Computed values

1. WTiPbO6 [P-31c, #163]: r2SCAN meta-GGA electric field gradient Vzz at Pb -7.39 ×10²¹ V/m², η of the EFG at Pb 0.00, electric field gradient Vzz at Ti -0.63 ×10²¹ V/m², η of the EFG at Ti 0.00, absolute value of the nuclear quadrupole coupling constant of titanium 3.79 MHz, position of the highest-frequency peak in the titanium NQR spectrum 0.813 MHz